DFT results

Within r²SCAN, Y2CoGa4Ge2 (I4/mmm) is found to have an interband part of Im ε(ω) at a photon energy of 0.5 eV of 19, an interband part of Im ε(ω) at a photon energy of 0.75 eV of 22, an interband part of Im ε(ω) at a photon energy of 1 eV of 20, an interband part of Im ε(ω) at a photon energy of 1.25 eV of 22, an interband part of Im ε(ω) at a photon energy of 1.5 eV of 27 and an interband part of Im ε(ω) at a photon energy of 2 eV of 20.
rhombohedral Nb3 W1 Zr2 (R3̄m, no. 166) was studied in r²SCAN, where its interband part of Im ε(ω) at a photon energy of 3 eV equals 19 and its interband part of Im ε(ω) at a photon energy of 5 eV equals 11.
BiP (C2/m) was studied in r2SCAN+rVV10, where its interband part of Im ε(ω) at a photon energy of 3 eV equals 8.6 and its interband part of Im ε(ω) at a photon energy of 5 eV equals 8.6.
Within r2SCAN+rVV10, tetragonal Bi1 In2 Sn1 (P4/mmm, no. 123) is found to have an interband part of Im ε(ω) at a photon energy of 3 eV of 12 and an interband part of Im ε(ω) at a photon energy of 5 eV of 1.8.
Within r²SCAN, LaNbRu2 (P4/mmm) is found to have an interband part of Im ε(ω) at a photon energy of 0.5 eV of 33, an interband part of Im ε(ω) at a photon energy of 0.75 eV of 46, an interband part of Im ε(ω) at a photon energy of 1 eV of 45, an interband part of Im ε(ω) at a photon energy of 1.25 eV of 35, an interband part of Im ε(ω) at a photon energy of 1.5 eV of 33 and an interband part of Im ε(ω) at a photon energy of 2 eV of 26.
tetragonal Pt1 Sn4 (P4/nbm, no. 125) was studied in r²SCAN, where its interband part of Im ε(ω) at a photon energy of 0.5 eV equals 108, its interband part of Im ε(ω) at a photon energy of 0.75 eV equals 73, its interband part of Im ε(ω) at a photon energy of 1 eV equals 46, its interband part of Im ε(ω) at a photon energy of 1.25 eV equals 47, its interband part of Im ε(ω) at a photon energy of 1.5 eV equals 46 and its interband part of Im ε(ω) at a photon energy of 2 eV equals 31.
Within r²SCAN, hexagonal Lu2 Ni12 P7 (P6̄, no. 174) is found to have an interband part of Im ε(ω) at a photon energy of 3 eV of 11 and an interband part of Im ε(ω) at a photon energy of 5 eV of 7.2.
Within r²SCAN, cubic Mn1 Ti1 W2 (F4̄3m, no. 216) is found to have an interband part of Im ε(ω) at a photon energy of 3 eV of 18 and an interband part of Im ε(ω) at a photon energy of 5 eV of 16.